Simulation summary

crystal; symmetry; case; theory; remark; result
4H-SiC; P63mc; Mo on Si's site, 4H polytype, quasi-cubic (k) Si site, neutral, 2 unpaired electrons; DFT-r2SCAN; -; displacement of Mo from the lattice site 0.08 Å
alpha-MoO₃; -; interstitial K, with the pure elements as reservoirs; rev-vdW-DF2 with HSE06 band edges; "a lower state may be missing; not converged with the cell's size; not checked against measurements"; "formation energy with Fermi level in mid gap -1.06 eV; most stable charge with Fermi level in mid gap 1 e"
β-Ga₂O₃; C2/m; O interstitial, charge -1, spin 1/2, about Ci symmetry, nucleus: Ga with 6 O at 1.93 to 2.15 Å, 2.53 Å from the atom with the most spin, mean of 2 alike; r2SCAN on HSE06 geometries; this charge is never the stable one; "quadrupole coupling eQVzz/h of ⁶⁹Ga 19.7 MHz; net spin on the atom (in its Voronoi cell) -0.005 electrons"
InGaZnO₄ with an amorphous structure; -; "O atom (of a hydroxyl; neighbours Zn at 1.94 Å (which has 4 O), In at 2.14 Å (6 O), Zn at 2.14 Å (5 O); H at 0.986 Å; 0.99 Å from the defect) at interstitial H (charge +1; as a hydroxyl; nearest metals In at 2.4 Å, Zn at 2.5 Å, Zn at 2.6 Å, In at 2.6 Å and Ga at 2.7 Å), 1 eV broadening, energy scale calibrated to ZnO's measured peak"; r2SCAN with half a core hole; "not checked against measurements; a learned potential made the glass"; "peak cross-section of the O K-edge absorption (1st of 2 peaks) 0.68 Mb; peak cross-section of the O K-edge absorption (2nd of 2 peaks) 1.85 Mb"
a-SiO₂ (4.1 Si-CH₃/nm²); -; reaction HfCl4 → HfCl3* + Cl* (opening one of the surface's Si-O bonds), 1.45 nm² cell, gas at 10 Pa; transition-state theory on r2SCAN+rVV10; "this method missed its lab check on sticking probabilities; an unconfirmed saddle; may include the release of crowding strain; one patch of a glass that a learned potential made; the slab may have a lower form; with estimated vibrations"; "log10 of the net rate per site in s⁻¹, ignoring competing reactions (150 °C) -12.9; log10 of the net rate per site in s⁻¹, ignoring competing reactions (250 °C) -10.4; log10 of the net rate per site in s⁻¹, ignoring competing reactions (350 °C) -8.7; log10 of the net rate per site in s⁻¹, ignoring competing reactions (450 °C) -7.4"
L10 TiGa; -; r2SCAN structure; r2SCAN + Boltzmann transport with a constant mean free path; this method missed its lab check; "ordinary weak-field Hall coefficient at 295 K (negative if electron-like) (field along a) -0.339 ×10⁻¹⁰ m³/C; ordinary weak-field Hall coefficient at 295 K (negative if electron-like) (field along c) -0.325 ×10⁻¹⁰ m³/C; ordinary weak-field Hall coefficient at 295 K (negative if electron-like) (averaged over directions) -0.334 ×10⁻¹⁰ m³/C"
Ru (0001), bare; -; "reaction Ru(tmm)(CO)3 → C7H5O3Ru* + H* (by C-H scission; Ru(tmm)(CO)3 = tricarbonyl(trimethylenemethane)ruthenium) at a full inhibitor layer of C6H6 (bound by C6H6 → C6H6*; 2.5 per nm²), 1.57 nm² cell, gas at 10 Pa"; transition-state theory on optB88-vdW//r2SCAN+rVV10; "not checked against measurements; an inhibitor lifts off the surface, over an unknown barrier; from a constrained structure, not a true saddle; includes a rearrangement of the surface; the inhibitors move aside, over an unknown barrier; the top may be a constrained point on the way into the layer; with estimated vibrations"; "log10 of the net rate per site in s⁻¹, ignoring competing reactions (150 °C) -6.1; log10 of the net rate per site in s⁻¹, ignoring competing reactions (250 °C) -5.2; log10 of the net rate per site in s⁻¹, ignoring competing reactions (350 °C) -4.6"
a-Si₃N₄ surface bearing 4.3 NH₂ groups and 4.3 NH groups per nm²; -; "bis(ethylcyclopentadienyl)ruthenium adsorbed on a full inhibitor layer of HCOOH (bound by HCOOH + NH2* → CHO2* + NH3; 4.3 per nm²), 1.16 nm² cell"; transition-state theory on optB88-vdW//r2SCAN+rVV10; "not checked against measurements; one patch of a glass that a learned potential made; the slab has a lower form; with estimated vibrations"; "Arrhenius activation energy of molecular desorption (250 °C) 1.21 eV; log10 of the rate constant of molecular desorption in s⁻¹ (150 °C) 3.9; log10 of the rate constant of molecular desorption in s⁻¹ (250 °C) 6.6; log10 of the rate constant of molecular desorption in s⁻¹ (350 °C) 8.5"
gaseous CF3CH=CHF; -; name: (E)-1,3,3,3-tetrafluoropropene; ωB97M-V//ωB97X-D3(BJ); -; "C 2p share of the orbital emptied by vertical ionization 76 %; F 2p share of the orbital emptied by vertical ionization 19 %; share of the orbital emptied by vertical ionization that lies outside the free atoms' occupied shells 5 %; root-mean-square radius of the orbital emptied by vertical ionization 1.4 Å"
antimony–hafnium neutral-atom pair in isolation; -; lowest electronic state found, relative to the separate atoms; scalar-relativistic PBE0; not checked against measurements; "interaction energy (0.9 Å apart) 441.1 eV; interaction energy (1 Å apart) 281.0 eV"
a-Al₂O₃/a-In₃GaZn₂O₈ interface with a nearby oxygen vacancy; -; 2.1 Å into the amorphous Al2O3 from interface 2, at a site bonded to 2 Al; DFT-r2SCAN; "one site in one model; shallow levels aren't counted; a lower structure may be missing"; stable charge across the gap of amorphous In3GaZn2O8 2 e
c-Si; -; defect pair of interstitial O and interstitial H, charge -1, Cs symmetry, atom: the defect's O, with 2 Si as neighbours; DFT-r2SCAN; -; "on-site force constant (stiffest axis, with all other atoms held) 54.2 eV/Å²; on-site force constant (middle axis, with all other atoms held) 1.13 eV/Å²; on-site force constant (softest axis, with all other atoms held) 1.06 eV/Å²"